Formula, System, Theory, Remark, Result
gaseous WH2F3⁻, "singlet, anion of: trifluorodihydridotungsten", ωB97M-V//ωB97X-D3(BJ), a ground state's spin is unsure; spin-contaminated, electronic energy of the triplet relative to the singlet 0.08 eV
gaseous MoO(acac)⁻, "singlet, anion of: (acetylacetonato)oxomolybdenum", B2GP-PLYP-D3(BJ)//ωB97X-D3(BJ), "the triplet is spin-contaminated, so the true gap may differ much", electronic energy of the triplet relative to the singlet 0.12 eV
gaseous WO(NMe2)⁺, "singlet, cation of: (dimethylamido)oxotungsten", PBE0-D3(BJ)//ωB97X-D3(BJ), a ground state's spin is unsure, electronic energy of the triplet relative to the singlet -0.11 eV
gaseous TaO(NH2), name: amidooxotantalum, B2GP-PLYP-D3(BJ)//ωB97X-D3(BJ), -, electronic energy of the triplet relative to the singlet 0.33 eV
gaseous Rh(OMe)3, name: trimethoxorhodium, PBE0-D3(BJ)//ωB97X-D3(BJ), -, electronic energy of the triplet relative to the singlet 0.33 eV
gaseous RuBr(CO)2⁺, "singlet, cation of: bromodicarbonylruthenium", r2SCAN-D4//ωB97X-D3(BJ), -, electronic energy of the triplet relative to the singlet 0.40 eV
gaseous TaCl3(NH2)⁻, "singlet, anion of: amidotrichlorotantalum", PBE0-D3(BJ)//ωB97X-D3(BJ), -, electronic energy of the triplet relative to the singlet 0.05 eV
gaseous LaMe, name: methyllanthanum, ωB97M-V//ωB97X-D3(BJ), -, electronic energy of the triplet relative to the singlet 0.30 eV
gaseous Mo(OMe)3⁺, "singlet, cation of: trimethoxomolybdenum", PBE0-D3(BJ)//ωB97X-D3(BJ), a ground state's spin is unsure, electronic energy of the triplet relative to the singlet -0.02 eV
gaseous RhClBr2, name: dibromochlororhodium, r2SCAN-D4//ωB97X-D3(BJ), a ground state's spin is unsure, electronic energy of the triplet relative to the singlet -0.22 eV; electronic energy of the quintet relative to the singlet -0.05 eV
gaseous Nb(OH)4⁻, "singlet, anion of: tetrahydroxoniobium", ωB97M-V//ωB97X-D3(BJ), -, electronic energy of the triplet relative to the singlet 0.29 eV
gaseous HfBr⁺, "singlet, cation of: hafnium monobromide", ωB97M-V//ωB97X-D3(BJ), spin-contaminated, electronic energy of the triplet relative to the singlet 0.35 eV
gaseous Hf(EtCp)(NMe2)2⁻, "singlet, anion of: bis(dimethylamido)(ethylcyclopentadienyl)hafnium", ωB97M-V//ωB97X-D3(BJ), more diffuse functions might bind the anion more, electronic energy of the triplet relative to the singlet 0.40 eV
gaseous W(C6H6)(CO)2, name: (benzene)dicarbonyltungsten, r2SCAN-D4//ωB97X-D3(BJ), -, electronic energy of the triplet relative to the singlet 0.20 eV
gaseous Ta(O)H2⁺, "singlet, cation of: dihydridooxotantalum", PBE0-D3(BJ)//ωB97X-D3(BJ), -, electronic energy of the triplet relative to the singlet 0.19 eV
gaseous RuHF3, name: trifluorohydridoruthenium, r2SCAN-D4//ωB97X-D3(BJ), a ground state's spin is unsure, electronic energy of the triplet relative to the singlet -0.10 eV
gaseous IrS2⁻, "singlet, anion of: iridium disulfide", r2SCAN-D4//ωB97X-D3(BJ), -, electronic energy of the triplet relative to the singlet 0.46 eV
gaseous Te(NMe2)⁺, "singlet, cation of: (dimethylamido)tellurium", B2GP-PLYP-D3(BJ)//ωB97X-D3(BJ), -, electronic energy of the triplet relative to the singlet 0.19 eV
gaseous Hf(NMe2)⁺, "singlet, cation of: (dimethylamido)hafnium", B2GP-PLYP-D3(BJ)//ωB97X-D3(BJ), -, electronic energy of the triplet relative to the singlet 0.55 eV
gaseous Ru(CO)2(PH3), name: dicarbonyl(phosphine)ruthenium, r2SCAN-D4//ωB97X-D3(BJ), -, electronic energy of the triplet relative to the singlet 0.29 eV
gaseous CHI, name: iodomethylene, B2GP-PLYP-D3(BJ)//ωB97X-D3(BJ), a ground state's spin is unsure, electronic energy of the triplet relative to the singlet 0.02 eV
gaseous TaOCl, name: chlorooxotantalum, r2SCAN-D4//ωB97X-D3(BJ), a ground state's spin is unsure; lacks the spin-orbit correction, electronic energy of the triplet relative to the singlet -0.01 eV
gaseous RhF4⁺, "singlet, cation of: rhodium tetrafluoride", PBE0-D3(BJ)//ωB97X-D3(BJ), a ground state's spin is unsure, electronic energy of the triplet relative to the singlet 0.09 eV
gaseous Sc(OMe), name: methoxoscandium, ωB97M-V//ωB97X-D3(BJ), -, electronic energy of the triplet relative to the singlet 0.39 eV
gaseous Cu(CO)⁻, "singlet, in loosely held pieces, anion of: carbonylcopper", ωB97M-V//ωB97X-D3(BJ), a ground state's spin is unsure, electronic energy of the triplet relative to the singlet 0.56 eV
gaseous Rh(thd), "name: (2,2,6,6-tetramethyl-3,5-heptanedionato)rhodium", ωB97M-V//ωB97X-D3(BJ), a ground state's spin is unsure; spin-contaminated, electronic energy of the triplet relative to the singlet 0.08 eV
gaseous HfHF2⁻, "singlet, anion of: difluorohydridohafnium", PBE0-D3(BJ)//ωB97X-D3(BJ), -, electronic energy of the triplet relative to the singlet 0.41 eV
gaseous La(NH2), name: amidolanthanum, PBE0-D3(BJ)//ωB97X-D3(BJ), -, electronic energy of the triplet relative to the singlet 0.12 eV
gaseous NClBr⁺, "singlet, cation of: bromochloronitrogen", ωB97M-V//ωB97X-D3(BJ), -, electronic energy of the triplet relative to the singlet 0.42 eV
gaseous OsOF2, name: difluorooxoosmium, r2SCAN-D4//ωB97X-D3(BJ), -, electronic energy of the triplet relative to the singlet 0.03 eV
gaseous ScF2⁻, "singlet, anion of: scandium difluoride", PBE0-D3(BJ)//ωB97X-D3(BJ), -, electronic energy of the triplet relative to the singlet 0.35 eV
gaseous TaCl2(OEt), name: dichloro(ethoxo)tantalum, r2SCAN-D4//ωB97X-D3(BJ), -, electronic energy of the triplet relative to the singlet 0.09 eV